{"formula": "NiMo2O6", "sg": "P42/mnm, No. 136", "case": "double counting: following, bands: r2scan, kelvin: 600", "xc": "r2SCAN+DMFT at 600 K", "share of the density of states projected onto magnetic ions at the poorer edge of that gap [%]": 77}
{"formula": "CrTiMoO6", "sg": "P42nm, No. 102", "case": "double counting: following, kelvin: 600", "xc": "PBEsol+DMFT at 600 K", "share of the density of states projected onto magnetic ions at the poorer edge of that gap [%]": 68}